DFT results

Within PBEsol+DMFT, platinum incorporated on the nickel sublattice (next to 4 Ir and 8 Ni) in Ir-Ni-Cu compound IrNi6Cu (P4/mmm) (1 of 24 replaced) is found to have a max. long-lived d moment (PM state) of 0.350 μ_B and a largest instantaneous d-shell magnetic moment of 1.051 μ_B. the Ru-Ir compound RuIr3 (P4/mmm) was studied in PBEsol+DMFT, where its max. long-lived d moment (PM state) equals 0.127 μ_B, its largest instantaneous d-shell magnetic moment equals 1.580 μ_B and its quasiparticle mass renormalisation equals 1.056. DyNiSb2 (dysprosium nickel antimonide) (P4/nmm) was studied in PBEsol+DMFT, where its max. long-lived d moment (PM state) equals 0.073 μ_B and its largest instantaneous d-shell magnetic moment equals 0.954 μ_B. MoPt2S5Te (Cm) was studied in PBEsol+DMFT, where its max. long-lived d moment (PM state) equals 0.093 μ_B and its largest instantaneous d-shell magnetic moment equals 1.737 μ_B. AgCu2Cl4 (silver copper chloride) (P-42m) was studied in PBEsol+DMFT, where its max. long-lived d moment (PM state) equals 0.005 μ_B and its largest instantaneous d-shell magnetic moment equals 0.151 μ_B. Ta12RhAuSb2 (tantalum rhodium gold antimonide) (Pmm2) was studied in PBEsol+DMFT, where its max. long-lived d moment (PM state) equals 0.059 μ_B, its largest instantaneous d-shell magnetic moment equals 1.305 μ_B and its quasiparticle mass renormalisation equals 1.005. A (10-10) slab of Mn3Zr3Ge2Si (thickness ≈ 11 Å, indices referred to the ordered cell, Ga substituted for the outermost Ge) was studied in PBEsol+DMFT, where its max. long-lived d moment (PM state) equals 2.718 μ_B and its largest instantaneous d-shell magnetic moment equals 3.117 μ_B. The (010) surface of CoCrP2 (P21/m) (10.7 Å film) was studied in PBEsol+DMFT, where its max. long-lived d moment (PM state) equals 1.497 μ_B and its largest instantaneous d-shell magnetic moment equals 2.419 μ_B.